r2SCAN+rVV10 predicts that the band of the scissor of CH2 bonded to two C (mixed with the bend of CH bonded to two C and Ru; 2 modes per cell) at the reacting site after the step Ru(chd)(CO)3 → Ru(chd)(CO)2* + CO (chd = 1,3-cyclohexadiene) on alpha-cristobalite SiO$_2$ (101) surface carrying 4.9 × 10¹⁴ single silanols/cm² (cell area 1.6 nm²) (remark: such values missed their lab check in r2SCAN+rVV10; the product may have lower forms) has an intensity-weighted average harmonic wavenumber of 1480 1/cm and a harmonic frequency with H replaced by D of 1084 1/cm.